* low-cristobalite SiO2(101) (single-silanol coverage: 4.9 nm⁻²), band of the Si-O stretch of OH bonded to Si (one mode per cell) at the reacting site after the step O-SiMe3* + InMe3 → O-InMe2* + SiMe4 (earlier: SiMe3(NMe2) binds at O-H and loses NMe2 as HNMe2), A_cell = 1.6 nm²: GGA-PBEsol (remark: another conformer than in r2SCAN+rVV10; the product may have lower forms) average length of the stretching bonds 1.638 Å
* B1-phase GaN with Be occupying 8.33% and Zr occupying 8.33% of cation sites, stress-free, Ga40Be4Zr4N48 SQS supercell, one configuration: GGA-PBEsol (remark: not checked against measurements) lattice parameter a 4.259 Å
* hexagonal gallium nitride, In_Ga–V_Ga, net magnetization 3 μB (q = 0), 2 μB (q = -1): r²SCAN (remark: the spin is unsure; such values missed their lab check) lattice relaxation energy in charge state 0, starting from the relaxed structure of charge state -1 0.39 eV, S_HR in charge state 0, from the geometry of charge state -1 11, effective phonon energy at charge 0, 0/-1 configuration coordinate 25 meV, lattice relaxation energy in charge state -1, starting from the relaxed structure of charge state 0 0.41 eV, S_HR in charge state -1, from the geometry of charge state 0 11, effective phonon energy at charge -1, 0/-1 configuration coordinate 28 meV
* H/AlN(0001), neutral Sc atom on Al's site, H coverage of 3/4 monolayer, surface supercell of 1.00 nm²: rev-vdW-DF2//r2SCAN+rVV10 (remark: r2SCAN+rVV10 missed its lab check; includes a rearrangement of the surface) surface segregation energy from the fifth atomic layer to a covered site (negative if favourable) -1.07 eV, energy change on moving the solute from the fifth atomic layer to a threefold top-layer site (negative if favourable) -1.06 eV, ΔE_seg from the 5th to the 3rd atomic layer (negative favours segregation) 0.08 eV
* gas-phase dissociative ionization e⁻ + NbCl5(NHMe2) → NbCl4(NHMe2)⁺ + Cl + 2 e⁻: B2GP-PLYP-D3(BJ)//ωB97X-D3(BJ) (remark: not checked against measurements) thermodynamic threshold (T = 0 K) 10.09 eV
* amorphous InZnO_x (In/Zn = 1/2), O atom (bonded to 2 In and 2 Zn; to 2 In and 1 Zn without the defect; 3.53 Å from the defect) at interstitial H (charge +1; as a hydroxyl; nearest metals Zn at 2.3 Å, Zn at 2.5 Å, In at 2.7 Å, In at 2.7 Å and In at 2.7 Å): r²SCAN (remark: not checked against measurements; a learned potential made the glass; without the cell's charged background, about 0.2 eV higher per unit of positive charge; with the core hole its sign may differ) ΔE_B(O 1s, initial state) with respect to the pristine-film O average -0.23 eV, defect-induced initial-state shift in the O 1s binding energy of the same atom 0.25 eV
* amorphous In-Ga-Zn oxide (In:Ga:Zn = 10:1:1), O atom (neighbours In at 2.08 Å (which has 3 O), In at 2.12 Å (5 O), In at 2.26 Å (5 O), In at 2.52 Å (6 O); 2.87 Å from the defect) at an O vacancy (charge 0; the missing O was bonded to 4 In; nearest metals In at 1.4 Å, In at 2.1 Å, In at 2.2 Å, In at 2.5 Å and In at 3.8 Å): r²SCAN (remark: such values missed their lab check; a learned potential made the glass; it may ionize in a larger cell; the sign means little, as η is near 1) C_Q (e²qQ/h) of ¹⁷O 2.69 MHz, quadrupole asymmetry parameter η 0.96
* Si(111):H (1 H per top Si) + 3.5 HF/nm², recoil ejection of H from the surface, H recoil perpendicular to and away from the surface, outermost site, 1 H–Si surface bond, cell area 1.15 nm², 0 K: r2SCAN+rVV10 on r2SCAN geometries (remark: the same calculation in r2SCAN missed its lab check on differences between elements' cohesive energies) neutral H removal energy at frozen geometry 3.87 eV
* GeO2 film on the Ge(001) substrate, Ge atom (bonded to 3 Ge at 2.53 to 2.62 Å; 0.0 Å from the defect's centre; 1.1 Å into the Ge from the interface) at a Ge dangling bond (backed by three Ge) (charge -1; 1.1 Å into the Ge from the interface) in a stack: r2SCAN ΔSCF on HSE06 geometries (remark: atoms' shifts narrowly missed their lab check; one small model of the interface) ΔE_B(Ge 2p) referenced to the mean E_B inside the Ge without the defect -0.91 eV
* fluorinated (-111) surface of monoclinic HfO2 with 18.3 F atoms per nm², N atom (bonded to 2 C and Ta, and to Hf of the surface; N-C 1.48 to 1.49 Å, N-Ta 2.26 Å, N-surface Hf 2.28 Å) of intact adsorbed Ta(NMe2)5, areal coverage of 0.76 per square nanometer: r2SCAN+rVV10 (remark: the surface is metastable, as it has a lower form; a bond of the surface opens) Δz above the uppermost heavy atom of the adsorbate-free surface 2.1 Å
* HCOO adsorbed on the Ir(211) surface with 1.6 preadsorbed EtCp ligands per nm², lateral cell area: 1.82 nm²: RPBE//rev-vdW-DF2 (remark: the same calculation in rev-vdW-DF2 missed its lab check on clean surfaces; the clean surface's cell may differ in width) ΔΔE_ads vs. clean surface (positive = weaker binding) 0.10 eV
* amorphous SiBCN (hydrogen content 8 at.%, cell composition Si28B24N54C8H10), one NO molecule, diffusion bottleneck in a single cell, its center 1.73 Å from the closest atom of the guest-free glass, closest contact d(O–H) = 2.03 Å: rev-vdW-DF2 on r2SCAN+rVV10 geometries (remark: not checked against measurements; the glass is a bond-switching model; the search can miss sites where the gas takes an electron or reacts; for the intact gas, which may also react with the glass; what the saddle joins is unconfirmed; the barrier is only a lower bound for its path; the top is approximate, as no saddle converged) bottleneck energy of the easiest permeation path through the glass, relative to the permeant in vacuum 0.16 eV, migration energy E_m (deepest site to the peak of the lowest-barrier path across the glass) 0.62 eV